Computed values

| Crystal | Space group | Theory | Result |
|---|---|---|---|
| TaAcO₄ | I4₁/a, tetragonal | r²SCAN | position of the strongest Raman peak above 50 cm⁻¹ 836 cm-1; Raman scattering efficiency of the strongest peak above 50 cm⁻¹ 195.8 10⁻⁹ per cm and steradian; combined scattering efficiency of all Raman peaks above 50 cm⁻¹ (longitudinal optical phonons omitted) 649.8 10⁻⁹ per cm and steradian; contribution of the strongest Raman mode to the total peak area above 50 cm⁻¹ (without longitudinal optical modes) 30 %; maximum phonon frequency ω_max at the Gamma point (no NAC) 836 cm-1 |
| SbIBr2Cl8 | P-1 | r²SCAN+D4 | position of the strongest Raman peak above 50 cm⁻¹ 351 cm-1; Raman scattering efficiency of the strongest peak above 50 cm⁻¹ 6891.6 10⁻⁹ per cm and steradian; combined scattering efficiency of all Raman peaks above 50 cm⁻¹ (longitudinal optical phonons omitted) 15643.2 10⁻⁹ per cm and steradian; contribution of the strongest Raman mode to the total peak area above 50 cm⁻¹ (without longitudinal optical modes) 44 %; maximum phonon frequency ω_max at the Gamma point (no NAC) 356 cm-1 |
| Nb3N5 | Cmcm | r²SCAN | position of the strongest Raman peak above 50 cm⁻¹ 142 cm-1; Raman scattering efficiency of the strongest peak above 50 cm⁻¹ 18327.9 10⁻⁹ per cm and steradian; combined scattering efficiency of all Raman peaks above 50 cm⁻¹ (longitudinal optical phonons omitted) 51666.1 10⁻⁹ per cm and steradian; area of the most intense Raman band as a percentage of the total spectral area 35 %; maximum phonon frequency ω_max at the Gamma point (no NAC) 843 cm-1 |